{"compound": "hexagonal Hg2FeSc6", "space_group": "P-62m, #189", "method": "DFT (PBEsol)", "ρ [g cm⁻³]": 6.49, "total DOS at the Fermi energy [per eV per atom]": 1.80}
{"compound": "tetragonal V2LaOF5", "space_group": "P4/mmm, #123", "method": "r2SCAN+U", "ρ [g cm⁻³]": 4.90, "ΔE vs. competing phases [meV atom⁻¹]": 95}
{"compound": "Tl2MnPt3S6", "space_group": "P-3m1", "method": "r2SCAN meta-GGA", "ρ [g cm⁻³]": 7.85, "ΔE vs. competing phases [meV atom⁻¹]": 9, "energy of cohesion [eV/atom]": 4.13}
{"compound": "trigonal CoAgNI3", "space_group": "P-31m, #162", "method": "r2SCAN+U+rVV10", "ρ [g cm⁻³]": 4.17}
{"compound": "CsMn2AsPo", "space_group": "I4mm", "method": "r2SCAN meta-GGA", "ρ [g cm⁻³]": 5.71, "ΔE vs. competing phases [meV atom⁻¹]": 1, "energy of cohesion [eV/atom]": 3.13}
{"compound": "ZnGeTeO6", "space_group": "P312", "method": "r2SCAN meta-GGA", "ρ [g cm⁻³]": 6.19, "energy of cohesion [eV/atom]": 4.17}
{"compound": "Na2WS4", "space_group": "P-421c", "method": "DFT (PBE)", "ρ [g cm⁻³]": 2.90, "ΔE vs. competing phases [meV atom⁻¹]": -15, "energy of cohesion [eV/atom]": 4.11}
{"compound": "Cs10Cu9Br6Cl14", "space_group": "Immm", "method": "r2SCAN meta-GGA", "ρ [g cm⁻³]": 3.84, "ΔE vs. competing phases [meV atom⁻¹]": 14, "energy of cohesion [eV/atom]": 3.16, "total DOS at the Fermi energy [per eV per atom]": 0.24}
{"compound": "rhombohedral Al8C3N4", "space_group": "R-3m, #166", "method": "r2SCAN meta-GGA", "ρ [g cm⁻³]": 3.10, "ΔE vs. competing phases [meV atom⁻¹]": 115, "energy of cohesion [eV/atom]": 5.57, "total DOS at the Fermi energy [per eV per atom]": 0.09, "experiment": "density = 3.05 g/cm³"}
{"compound": "hexagonal GaPtLu", "space_group": "P-62m, #189", "method": "r2SCAN meta-GGA", "ρ [g cm⁻³]": 13.06, "ΔE vs. competing phases [meV atom⁻¹]": 18, "energy of cohesion [eV/atom]": 5.45, "total DOS at the Fermi energy [per eV per atom]": 0.69}
{"compound": "orthorhombic LiCl·H2O", "space_group": "Pmma, #51", "method": "r2SCAN+D4", "ρ [g cm⁻³]": 1.82, "ΔE vs. competing phases [meV atom⁻¹]": 7, "experiment": "LiCl(H2O) (tetragonal): density = 1.78 g/cm³"}
{"compound": "NaLuO2", "space_group": "I41/amd", "method": "r2SCAN+rVV10", "ρ [g cm⁻³]": 7.61, "ΔE vs. competing phases [meV atom⁻¹]": 14, "energy of cohesion [eV/atom]": 5.95}
{"compound": "monoclinic CuGdAgI5", "space_group": "Cc, #9", "method": "r2SCAN meta-GGA", "ρ [g cm⁻³]": 5.40, "ΔE vs. competing phases [meV atom⁻¹]": 27, "energy of cohesion [eV/atom]": 3.05}
{"compound": "SrNi3Ge2", "space_group": "P63/mmc", "method": "r2SCAN meta-GGA", "ρ [g cm⁻³]": 6.80, "ΔE vs. competing phases [meV atom⁻¹]": 82, "energy of cohesion [eV/atom]": 4.29, "total DOS at the Fermi energy [per eV per atom]": 0.48}
{"compound": "orthorhombic Na2Ba2C3O9", "space_group": "Amm2, #38", "method": "r2SCAN meta-GGA", "ρ [g cm⁻³]": 3.39, "ΔE vs. competing phases [meV atom⁻¹]": 31, "energy of cohesion [eV/atom]": 5.62}
{"compound": "triclinic TbLiO2", "space_group": "P1, #1", "method": "r2SCAN meta-GGA", "ρ [g cm⁻³]": 6.25}
{"compound": "monoclinic ZnLi2SiO4", "space_group": "Pc, #7", "method": "r2SCAN meta-GGA", "ρ [g cm⁻³]": 3.50, "ΔE vs. competing phases [meV atom⁻¹]": -39, "energy of cohesion [eV/atom]": 5.08}
{"compound": "Ni3Sn-type Al3La", "method": "r2SCAN meta-GGA", "ρ [g cm⁻³]": 4.07, "energy of cohesion [eV/atom]": 4.16, "total DOS at the Fermi energy [per eV per atom]": 0.34, "experiment": "density = 4.12 g/cm³ (X-ray density)"}
{"compound": "Gd4IrAu3", "space_group": "Im-3m", "method": "r2SCAN meta-GGA", "ρ [g cm⁻³]": 12.86, "ΔE vs. competing phases [meV atom⁻¹]": 51, "energy of cohesion [eV/atom]": 4.99, "total DOS at the Fermi energy [per eV per atom]": 0.64}
{"compound": "HoO(OH)", "space_group": "P21/m", "method": "r2SCAN+rVV10", "ρ [g cm⁻³]": 7.69, "ΔE vs. competing phases [meV atom⁻¹]": -28}
{"compound": "orthorhombic RhRuSiAs", "space_group": "Pmn2_1, #31", "method": "DFT (PBEsol)", "ρ [g cm⁻³]": 8.98, "total DOS at the Fermi energy [per eV per atom]": 0.20}
{"compound": "triclinic AuCaF7", "space_group": "P-1, #2", "method": "r2SCAN meta-GGA", "ρ [g cm⁻³]": 5.11, "ΔE vs. competing phases [meV atom⁻¹]": -30, "energy of cohesion [eV/atom]": 3.40}
{"compound": "tetragonal Ni4Mn2ScSi2", "space_group": "I4/mmm, #139", "method": "r2SCAN meta-GGA", "ρ [g cm⁻³]": 6.38, "ΔE vs. competing phases [meV atom⁻¹]": 75, "energy of cohesion [eV/atom]": 4.81, "total DOS at the Fermi energy [per eV per atom]": 0.44}
{"compound": "orthorhombic BeSiN2", "space_group": "Pmc2_1, #26", "method": "r2SCAN meta-GGA", "ρ [g cm⁻³]": 3.26, "ΔE vs. competing phases [meV atom⁻¹]": -139, "energy of cohesion [eV/atom]": 5.91, "experiment": "BeSiN2 (wurtzite, P63mc): density = 3.12 g/cm³ (pycnometric)"}
{"compound": "KZnBi", "space_group": "P63/mmc", "method": "r2SCAN meta-GGA", "ρ [g cm⁻³]": 5.17, "ΔE vs. competing phases [meV atom⁻¹]": -46, "energy of cohesion [eV/atom]": 1.92, "total DOS at the Fermi energy [per eV per atom]": 0.016}
{"compound": "orthorhombic FeCoF6", "space_group": "Imma, #74", "method": "r2SCAN+U", "ρ [g cm⁻³]": 2.81, "ΔE vs. competing phases [meV atom⁻¹]": 32}
{"compound": "monoclinic Co2F5", "space_group": "C2/c, #15", "method": "r2SCAN+U", "ρ [g cm⁻³]": 4.21, "ΔE vs. competing phases [meV atom⁻¹]": 43}
{"compound": "Sr2CuO2I", "space_group": "R-3m", "method": "r2SCAN+rVV10", "ρ [g cm⁻³]": 4.67, "ΔE vs. competing phases [meV atom⁻¹]": 35, "energy of cohesion [eV/atom]": 4.69}
{"compound": "orthorhombic Na2GeO3", "space_group": "Cmc2_1, #36", "method": "r2SCAN meta-GGA", "ρ [g cm⁻³]": 3.35, "ΔE vs. competing phases [meV atom⁻¹]": -60, "energy of cohesion [eV/atom]": 4.37, "experiment": "density = 3.31 g/cm³ (orthorhombic)"}
{"compound": "rhombohedral V2ZrH5", "space_group": "R3, #146", "method": "r2SCAN meta-GGA", "ρ [g cm⁻³]": 5.42, "ΔE vs. competing phases [meV atom⁻¹]": 59, "energy of cohesion [eV/atom]": 3.68, "total DOS at the Fermi energy [per eV per atom]": 0.42}
{"compound": "monoclinic OsO2", "space_group": "P2_1/c, #14", "method": "r2SCAN meta-GGA", "ρ [g cm⁻³]": 11.53, "ΔE vs. competing phases [meV atom⁻¹]": 15, "energy of cohesion [eV/atom]": 5.63, "total DOS at the Fermi energy [per eV per atom]": 0.25, "experiment": "OsO2 (P42/mnm): density = 11.37 g/cm³ (294.55 K, brown form), cohesive energy = 5.47 eV per atom (heats of formation)"}
{"compound": "tetragonal ThOTe", "space_group": "P4/nmm, #129", "method": "r2SCAN meta-GGA", "ρ [g cm⁻³]": 8.52, "ΔE vs. competing phases [meV atom⁻¹]": -92, "energy of cohesion [eV/atom]": 6.57, "experiment": "density = 9.72 g/cm³ (PbFCl type, X-ray density, X-ray diffraction)"}